First-principles data

Within r²SCAN, neutral V_Nb in NbYO4 (space group P2/c, No. 13) (supercell size: 24 atoms) is found to have a total spin magnetic moment of the cell of 5 μ_B and a highest spin magnetic moment among all atomic sites of 0.806 μ_B.

Mn substituting for Si in Ge3Si (space group C2/m) (1 in 12) was studied in LDA (remark: doubtful), where its total spin magnetic moment of the cell equals 3 μ_B.

Within PBE, Fe_Ti (site 2 of 2) in Ti2ZrPb3O9 (space group P4mm, No. 99) (1 out of 4) (remark: doubtful) is found to have a total spin magnetic moment of the cell of 2.001 μ_B and a highest spin magnetic moment among all atomic sites of 1.568 μ_B.

Within PBEsol, Cd_Al in w-AlN (1 out of 36) is found to have a total spin magnetic moment of the cell of 1 μ_B and a highest spin magnetic moment among all atomic sites of 0.142 μ_B.

Within r2SCAN+D3(BJ), Bi_Sn (site 2 of 2) in Sn2TiS3Se3 (space group P3m1, No. 156) (1 out of 8) (remark: doubtful: the moment doesn't fit the electron count, so bands are partly filled on this k-mesh) is found to have a total spin magnetic moment of the cell of 0.556 μ_B and a highest spin magnetic moment among all atomic sites of 0.056 μ_B.

Neutral V_Mg in Zn4MgO5 (space group R-3m, No. 166) (supercell size: 40 atoms) was studied in PBE (remark: doubtful), where its total spin magnetic moment of the cell equals 1.96 μ_B.

Within PBE, neutral V_N (site 1 of 6) in Al2GaN3 (space group P3m1, No. 156) (supercell size: 48 atoms) (remark: doubtful) is found to have a total spin magnetic moment of the cell of 0.125 μ_B and a highest spin magnetic moment among all atomic sites of 0.017 μ_B.

Within PBE, a neutral Ga-on-N antisite in wurtzite GaN (space group P63mc) (under +0.75% of biaxial strain in the (0001) plane, 36-atom cell) is found to have a total spin magnetic moment of the cell of 1.929 μ_B.

Neutral V_Li (site 1 of 2) in Zn2Li3SbO6 (space group C2/m, No. 12) (supercell size: 36 atoms) was studied in PBE, where its total spin magnetic moment of the cell equals 0.968 μ_B and its highest spin magnetic moment among all atomic sites equals 0.101 μ_B.

Neutral As_Ga (site 3 of 3) in AlGa5As6 (space group R3, No. 146) (supercell size: 48 atoms) was studied in r2SCAN+rVV10 (remark: doubtful), where its total spin magnetic moment of the cell equals 0.000 μ_B.

C_N (site 4 of 4) in ZnMgSi2N4 (space group Pc, No. 7) (1 out of 16) was studied in r²SCAN, where its total spin magnetic moment of the cell equals 1 μ_B and its highest spin magnetic moment among all atomic sites equals 0.367 μ_B.

Within r²SCAN, Zr_Ti (site 2 of 2) in VNbTi2O8 (space group P1, No. 1) (1 out of 6) (remark: doubtful) is found to have a total spin magnetic moment of the cell of 6 μ_B.